First-principles data

compound & case & method & remark & Ga 2p chemical shift in binding energy, referenced to the average of all Ga sites in the defect-free film [eV] \\
\hline
a-InGaZnO$_{4}$ (low density, 5.24 g/cc) & Ga atom (neighbours O at 1.83, 1.83, 1.85 and 1.92 Å; nearest metal Zn at 3.02 Å), defect-free, melt-quenched sample 6 & HSE06 ΔSCF on r²SCAN geometries & not checked against measurements; a learned potential made the glass & -0.15 \\